DFT results

## In4HgP4S (space group R3m, no. 160)
r2SCAN+rVV10 results
K_0: 69 GPa

## Ba2Sr(PO4)2 (space group R-3m)
HSE06 results
calculated minimum vertical gap between the valence and conduction bands: 7.21 eV
calculated band gap including spin-orbit coupling: 7.16 eV

## Ta3AmO9 (space group P21/m, no. 11)
r2SCAN results
calculated minimum vertical gap between the valence and conduction bands: 0.84 eV
calculated band gap including spin-orbit coupling: 0.62 eV

## Ta3TeI7 (space group P63mc, no. 186)
r2SCAN+rVV10 results
minimum tantalum–tellurium bond distance d_min: 2.71 Å
minimum tantalum–iodine bond distance d_min: 2.74 Å

## InRhMg2Ba (space group P4/mmm, no. 123)
r2SCAN results
In 5p orbital occupancy per atom: 2.9
band center ε_5p − E_F of occupied In states: -1.88 eV

## Sc4Rh2PdGa (space group R-3m)
r2SCAN results
ρλ figure of merit along the worst transport axis: 13.8 ×10⁻¹⁶ Ω m²

## Ni11Sc3Si4 (space group P63/mmc, no. 194)
r2SCAN results
abs. cross section per particle volume (small sphere in water, 400–700 nm): 17 μm²/μm³
abs. cross section per particle volume (small sphere in water, 700–1350 nm): 4.3 μm²/μm³

## GaIr5Hf2 (space group Pbam, no. 55)
r2SCAN results
minimum iridium–gallium bond distance d_min: 2.63 Å
minimum hafnium–iridium bond distance d_min: 2.73 Å
nearest-neighbour Ir–Ir distance: 2.74 Å

## MoSc12C7 (space group R-3, no. 148)
r2SCAN results
abs. cross section per particle volume (small sphere in water, 400–700 nm): 20 μm²/μm³
abs. cross section per particle volume (small sphere in water, 700–1350 nm): 7.0 μm²/μm³

## Zn3Ag13 (space group Amm2, no. 38)
r2SCAN results
average volume per atom: 16.7 A^3/atom

## Zn3Ca2Ba (space group P4/mmm, no. 123)
r2SCAN results
C11: 48.3 GPa
C12: 22.7 GPa
C13: 22.6 GPa
C33: 49.3 GPa
C44: 19.4 GPa
C66: 29.3 GPa

## Au2Pt7Y3 (space group R-3m, no. 166)
r2SCAN results
spectral reflectance R(λ) at 450 nm: 62 %
spectral reflectance R(λ) at 550 nm: 61 %
spectral reflectance R(λ) at 633 nm: 59 %
spectral reflectance R(λ) at 650 nm: 59 %